| compound | system | theory | remark | result |
|---|---|---|---|---|
| (001)-oriented monoclinic ZrO2 after surface hydroxylation (7.5 × 10¹⁴ OH/cm² in bridging sites) | N atom (in C6H17HfN2O; bonded to 2 C and Hf; one of 2 alike) of the adsorbed product of the step O-Hf(NEtMe)3* + H2O → O-Hf(NEtMe)2(OH)* + HNEtMe (earlier: Hf(NEtMe)4 binds at O-H and loses NEtMe as HNEtMe), coverage 0.93 × 10¹⁴ cm⁻² | r2SCAN ΔSCF on r2SCAN+rVV10 geometries | not checked against measurements; the product may have lower forms | N 1s core-level shift relative to N bonded to 2 C and one Hf in gas-phase Hf(NEtMe)4 -0.62 eV; N 1s binding energy shift excluding final-state screening, with respect to N bonded to 2 C and Hf in gas-phase TEMAHf 0.20 eV; final-state term ΔE_final of the N 1s binding-energy shift from N with 2 C and one Hf as nearest neighbours in Hf(NEtMe)4 vapour -0.82 eV |
| α-cristobalite SiO2 (101) with silanol number αOH = 4.9 nm⁻² (single silanols) | N atom (in H5N2Si; bonded to H, N and Si) of the adsorbed product of the step O-SiH3* + N2H4 → O-SiH2(NHNH2)* + H2 (earlier: SiH3(NiPr2) binds at O-H and loses NiPr2 as HNiPr2), coverage 0.61 × 10¹⁴ cm⁻² | r2SCAN ΔSCF on r2SCAN+rVV10 geometries | not checked against measurements; the product may have lower forms | BE(N 1s) − BE(N 1s, N bonded to 2 H and N in N2H4 gas) -0.63 eV; initial-state contribution to the N 1s core-level shift relative to N bonded to 2 H and N in gas-phase N2H4 0.80 eV; final-state contribution to the N 1s core-level shift relative to N bonded to 2 H and N in gas-phase N2H4 -1.43 eV |
| 1 ML H(fcc)/Ru(0001) | N atom (in a molecule with no bond to the surface; bonded to H, C and N) of intact adsorbed benzotriazole, coverage 0.99 × 10¹⁴ cm⁻² | r2SCAN ΔSCF on r2SCAN+rVV10 geometries | not checked against measurements; a charge-transfer final state, so the main line may lie higher | core-level N 1s binding-energy shift (relative to N bonded to H, C and N in gaseous benzotriazole, after adding the adsorbate-free surface's work function) -1.24 eV; final-state (screening) part of the N 1s shift (relative to N bonded to H, C and N in gaseous benzotriazole, after adding the adsorbate-free surface's work function) -1.64 eV |
| polar-oriented GaN with Si3N4 overlayers | N atom (bonded to 4 Ga at 1.94 to 1.99 Å; 3.1 Å from the defect's centre; 6.0 Å into the GaN from the interface at the N face (000-1) of GaN) at an N vacancy (charge 0; spin moment 1 μB; 6.0 Å into the GaN from the interface at the N face (000-1) of GaN) in a stack | PBEsol ΔSCF on HSE06 geometries | atoms' shifts narrowly missed their lab check; one small model of the interface; the mean of any spin-split line | N 1s XPS chemical shift relative to the average binding energy inside defect-free GaN -0.01 eV |
| clean rutile TiO2(110) surface | N atom (in C6H18HfN3; bonded to 2 C and Hf) of reacted Hf(NMe2)4 (split into C6H18HfN3 (on O and Ti) and C2H6N (on Ti)), coverage 0.87 × 10¹⁴ cm⁻² | r2SCAN ΔSCF on r2SCAN+rVV10 geometries | not checked against measurements; other products may be lower | shift of the nitrogen 1s binding energy from that of nitrogen bonded to 2 C and one Hf in tetrakis(dimethylamino)hafnium vapour 0.84 eV; initial-state contribution to the N 1s core-level shift relative to N bonded to 2 C and Hf in gas-phase Hf(NMe2)4 1.95 eV; part of the N 1s core-level shift arising from screening of the core hole, referenced to N bonded to 2 C and Hf in tetrakis(dimethylamino)hafnium vapor -1.11 eV |
| polar-oriented Al0.25Ga0.75N with Si3N4 overlayers | N atom (bonded to 1 H at 1.01 Å and 3 Ga at 1.95 to 1.96 Å; bonded to the added H; 4.0 Å into the Al0.25Ga0.75N from the interface at the metal face (0001) of Al0.25Ga0.75N) at interstitial H (charge +1; 3.9 Å into the Al0.25Ga0.75N from the interface at the metal face (0001) of Al0.25Ga0.75N) in a stack | r2SCAN ΔSCF on HSE06 geometries | atoms' shifts narrowly missed their lab check; one small model of the interface | N 1s core-level shift (CLS) referenced to the same atom in the defect-free cell 1.31 eV |
| fluorinated m-HfO2(-111) at a coverage of 18.3 F atoms nm⁻² | N atom (bonded to 2 C and Hf; one of 2 alike) of intact adsorbed HfCp(NMe2)3, coverage 0.76 × 10¹⁴ cm⁻² | PBEsol ΔSCF on r2SCAN+rVV10 geometries | not checked against measurements; the surface is metastable, as it has a lower form; a bond of the surface opens | N 1s core-level shift (CLS) vs. N bonded to 2 C and Hf in gas-phase CpHf(NMe2)3, averaged over 3 such atoms 1.23 eV |
| clean RuAl(110) | N atom (bonded to 2 C and Zr, and to Al of the surface) of intact adsorbed ZrCp(NMe2)3, coverage 1.00 × 10¹⁴ cm⁻² | RPBE ΔSCF on r2SCAN+rVV10 geometries | not checked against measurements | core-level N 1s binding-energy shift (relative to N bonded to 2 C and Zr in gaseous ZrCp(NMe2)3, a mean over 3 such atoms, after adding the adsorbate-free surface's work function) 0.26 eV |
| H-terminated Si0.5Ge0.5(100)-(2×1) (one H per dimer atom) | N atom (in C4H12NSi; bonded to 2 C and Si) of the adsorbed product of the step Si-H* + SiH2(NEt2)2 → Si-SiH2(NEt2)* + HNEt2, coverage 0.82 × 10¹⁴ cm⁻² | PBEsol ΔSCF on r2SCAN+rVV10 geometries | not checked against measurements; one random arrangement of the alloy; the product may have lower forms | N 1s CLS vs. N bonded to 2 C and Si in gaseous SiH2[N(C2H5)2]2 -0.81 eV |
| clean (0001) surface of β-Si3N4 | N atom (in C6H18N3Ti; bonded to 2 C and Ti) of reacted Ti(NMe2)4 (split into C6H18N3Ti (on N and Si) and C2H6N (on Si)), coverage 0.67 × 10¹⁴ cm⁻² | PBEsol ΔSCF on r2SCAN+rVV10 geometries | not checked against measurements; the surface is metastable, as it has a lower form; other products may be lower | N 1s core-level shift with respect to N bound to 2 C and Ti in gaseous Ti(NMe2)4 0.57 eV |
| La2O3(0001) (hexagonal, hydroxylated, 10.0 OH/nm²) | N atom (in C4H13HfN2O; bonded to 2 C and Hf; accepting an H bond from O; one of 2 alike) of the adsorbed product of the step O-Hf(NMe2)3* + H2O → O-Hf(NMe2)2(OH)* + HNMe2 (earlier: Hf(NMe2)4 binds at O-H and loses NMe2 as HNMe2), coverage 0.83 × 10¹⁴ cm⁻² | r2SCAN ΔSCF on r2SCAN+rVV10 geometries | not checked against measurements; one of several forms of this termination; the surface is metastable, as it has a lower form; the product may have lower forms; a little less sure, as it converged slowly | shift of the nitrogen 1s binding energy from that of nitrogen bonded to 2 C and one Hf in tetrakis(dimethylamino)hafnium vapour -2.04 eV; part of the N 1s core-level shift arising from screening of the core hole, referenced to N bonded to 2 C and Hf in tetrakis(dimethylamino)hafnium vapor -0.83 eV |